Formula, Space group, Case, Theory, Remark, Result
Ba6Mo5O20(BO3), P-1, -, r²SCAN+U, -, bulk modulus 56 GPa
Li3Pr2(BO3)3, P21/c, interstitial H, DFT-r2SCAN, 4f moments left out, interstitial hydrogen binding energy -2.66 eV; effective volume of one added hydrogen atom 3.5 Å^3; change in total magnetic moment of the cell on adding one H atom 1 Bohr magnetons